Simulation summary

[Boltzmann equation in r²SCAN] Mg2GeSiN4 (space group Pmn21): share of the lattice thermal conductivity that is tunnelling between modes at 300 K by the Boltzmann equation in r2SCAN = 0.37 %, ratio of the best direction's lattice thermal conductivity to the worst's at 300 K by the Boltzmann equation in r2SCAN = 1.67, lattice thermal conductivity in its worst direction at 300 K by the Boltzmann equation in r2SCAN = 44.95 W/(m K), mean width of the phonons, as a share of their frequency, at 300 K by the Boltzmann equation in r2SCAN = 0.41 %, mean lattice thermal conductivity at 300 K by the Boltzmann equation in r2SCAN = 63.48 W/(m K), mean lattice thermal conductivity in r2SCAN at 300 K in grains of 20 nm = 9.54 W/(m K)